DFT results

* Hf0.5Zr0.5O2:N in the monoclinic P21/c phase, N on 3.12% of the anion sublattice, compensating V_O on 1.56% of sites, clamped to the polar phase's (111) plane at -2% biaxial strain, in its own lowest orientation, one quasi-random Hf16Zr16O61N2 cell: r2SCAN (remark: not checked against measurements; the monoclinic phase is strongly distorted) pseudocubic short-axis length 5.065 Å, intermediate edge length of the pseudocubic cell 5.172 Å, largest of the three pseudocubic cell lengths 5.367 Å
* antiferrodistortive SrTiO3, Pt_{Ti} center, net spin 1 μB at charge +1 and 0 μB at charge 0: r2SCAN + one-dimensional multiphonon theory with HSE06 coupling (remark: depends on the cell's size; may include a distortion of the host itself; from an extrapolated curve; such values missed their lab check badly, and real capture can be far faster) hole trapping cross-section at 300 K, direct multiphonon mechanism, trap charge 0 before capture 7.2e-17 cm²
* bare Ir(111), ordered monolayer of the amine C6H7N (R-NH2 → RNH2*, R = phenyl): rev-vdW-DF2 (remark: this kind of calculation missed its lab check; at one density or more, not every molecule is bonded to the surface) surface coverage that minimizes the energy per molecule (out of 3.93, 4.49 and 5.24) 3.93 molecules/nm²
* Ge(100)-(2×1), with one OH and one H on each dimer, and every OH on the same side of the row, etch step (*Ge)2(*GeH)Ge(OH) + HF(g) → (*Ge)2GeF(OH) + *GeH2 (HF breaking the Ge-Ge dimer bond), at the Ge that starts bonded to O at 1.80, Ge at 2.44, Ge at 2.45 and Ge at 2.51 Å, whose 2.51 Å bond breaks, 1.28 nm² cell: r2SCAN+rVV10 (remark: this method missed its lab check on barriers) activation energy E_a with respect to the adsorbed reactant state 1.75 eV, transition-state energy relative to the separated reactants 0.93 eV, E_a,rev 1.52 eV
* amorphous multicomponent oxide with In, Ga and Zn cations in a mole ratio of 1:2:1, Ga atom (bonded to 5 O; 3.39 Å from the defect) at an O vacancy with one H 3.5 Å away (charge -1; as H on metal; the missing O was bonded to 1 In and 2 Ga; the metals nearest to the vacant site are In at 1.5 Å, Ga at 1.7 Å, In at 2.6 Å, Ga at 2.9 Å and Ga at 3.2 Å): LAK on r2SCAN geometries (remark: such values missed their lab check; a learned potential made the glass; metals trap two of the electrons, and in HSE06 such forms are almost never as stable as charge +1) ⁷¹Ga quadrupolar coupling constant C_Q 16.5 MHz
* amorphous In-Ga-Zn oxide (In:Ga:Zn = 1:1:4), O atom (bonded to 1 Ga and 2 Zn; 3.66 Å from the defect) at interstitial H (charge -1; as a hydroxyl; nearest metals Zn at 2.5 Å, Zn at 2.5 Å, In at 2.7 Å, Zn at 2.7 Å and Zn at 2.8 Å): r2SCAN (remark: not checked against measurements; a learned potential made the glass; metals trap two of the electrons, and in HSE06 such forms are almost never as stable as charge +1; includes a lasting rearrangement of the glass; without the cell's charged background, about 0.2 eV higher per unit of positive charge; with the core hole its sign may differ) initial-state O 1s core-level binding energy shift relative to the O average in the defect-free film -0.59 eV, O 1s binding energy shift in the initial-state approximation, relative to the same atom without the defect -0.21 eV
* InGaZnO4 in non-crystalline form, reaction Ga-O + HBr → Ga-Br + H-O of one molecule with one Ga-O bond, at one 1.84 Å bond picked as typical, with the attacked Ga bonded to 4 O, and the leaving O to 2 Ga and 1 Zn at angles of 118° and 122° to the bond: PBE0-D3(BJ) on r2SCAN+rVV10 geometries (remark: a learned potential made the glass; the molecule falls apart with no barrier; the attacked bond doesn't fully break) theoretical cell bandgap at the Γ point after the reaction 3.15 eV
* θ-TaN(0001), with a full layer of NH in the places of the next N, C atom (in C3H9Si; bonded to 3 H and Si; one of 3 alike) of the adsorbed product of the step N-H* + SiMe3(NMe2) → N-SiMe3* + HNMe2, coverage 1.12 per nm²: r2SCAN+rVV10 (remark: an idealized termination; the program warned about the relaxation's electronic state; the product may have lower forms) d(C–H) 1.09 Å, d(C–Si) 1.89 Å, z coordinate relative to the highest non-hydrogen atom of the slab without adsorbate 2.7 Å
* bixbyite Y2O3, Si_{Y}–Zr_{Y} pair, charge 0, on the Y site with 6 O at 2.25 to 2.33 Å, atom: Zr with 6 O at 2.04 to 2.25 Å, part of the defect: HSE06 ΔSCF on r2SCAN geometries (remark: such values missed their lab check, which had only other elements) Zr 3d binding energy minus that of zirconium substituting for yttrium in charge state +1 -0.62 eV
* hydroxylated hexagonal La2O3(0001), with 10.0 OH per nm², band of the antisymmetric La-O stretch of O bonded to Hf and three La (one mode per cell) at the reacting site after the step O-HfCl3* + H2O → O-HfCl2(OH)* + HCl (earlier: HfCl4 binds at O-H and loses Cl as HCl), 1.2 nm² cell: r2SCAN+rVV10 (remark: not checked against measurements; one of several forms of this termination; the product may have lower forms; less sure, as it couples to atoms that were held) I_IR per cell (E ⊥ surface) 0.0 km/mol
* reaction 1/2 [Cu(iPr-amd)]2(g) → Cu(s) + 1/2 HiPr-amd(g) + 1/2 CH3CH(CH3)NC(CH3)NC(CH3)CH3(g), HiPr-amd: N,N'-diisopropylacetamidine, iPr-amd: N,N'-diisopropylacetamidinate: rev-vdW-DF2 (remark: this method missed its lab check, putting depositions too far uphill) electronic contribution to the reaction energy -0.09 eV, reaction free energy at 200 °C with each gas at 1 bar -0.66 eV, reaction free energy at 300 °C with each gas at 1 bar -0.77 eV, reaction free energy at 400 °C with each gas at 1 bar -0.88 eV
* pristine surface of amorphous HfO2, surface O atom (bonded to 2 Hf, and to Si of the adsorbate; 0.4 Å below the adsorbate-free surface's top heavy atom) beside reacted SiMe3Cl (split into C3H9Si (on O) and Cl (on Hf)), coverage 0.84 per nm²: r2SCAN on r2SCAN+rVV10 geometries (remark: one small patch, and a learned potential made the glass; other products may be lower) ground-state Bader charge of O -1.50 e, q_Bader(O) with the core hole (hole charge included) -0.89 e